Computed values

Task: estimate the HSE06 result for the (110) surface of Bi3InSe6 (Cmc21) (8.9 Å film).
Answer: mean distance to the nearest neighbour 2.657 Å, distance between the film's outermost nuclei 7.992 Å and shortest distance between two atoms 2.554 Å

Task: estimate the r2SCAN result for the La-Co-Zn-Bi compound La$_2$CoZnBi (P4/mmm, no. 123).
Answer: density of states within about 0.4 eV of the Fermi level 0.373 states/eV per atom

Q: What does LDA give for neutral O in an interstitial position in hafnium tin selenide Hf$_3$SnSe$_8$ (P2/m, no. 10) (calculated in a cell of 24 atoms)?
A: The theoretical gap between filled and empty levels is 0.181 eV.

Task: estimate the optPBE-vdW result for L12 FePd$_3$.
Answer: density of states within about 0.4 eV of the Fermi level 1.063 states/eV per atom, spin polarisation near the Fermi level -54.72 % and largest spin moment on one atom 3.173 μB
Experimentally, it has an ordered moment of 2.86 μB (for Fe, ordered alloy, neutron diffraction).

Task: estimate the r2SCAN+SOC result for a neutral La monovacancy (site 1 of 2) in La-Sc-Sn compound La$_3$ScSn$_{12}$ (P4/mmm, no. 123) (32-atom cell, chemical potentials of the pure elements) (remark: doubtful: it includes the strain energy of another functional's geometry).
Answer: defect formation energy 2.90 eV

Q: What does PBEsol give for the (10-10) surface of Ni-Cu compound NiCu$_5$ (P-3m1, no. 164) (thickness t = 4.3 Å)?
A: The density of states within about 0.2 eV of the Fermi level is 0.593 states/eV per atom and the largest spin moment on one atom is 0.000 μB.

Q: What does SevenNet-l3i5 (machine-learned potential) give for a Sb atom occupying a Si lattice site (next to 6 Ni and 2 Si) in platinum nickel silicide PtNi$_3$Si$_4$ (P2$_1$/m, no. 11) (1-in-16 replacement)?
A: The substitution energy is 1.00 eV.

Q: What does r2SCAN give for the (100) surface of calcium cobalt silicide CaCoSi (P4/nmm, no. 129) (thickness t = 5.8 Å)?
A: The work function is 2.80 eV.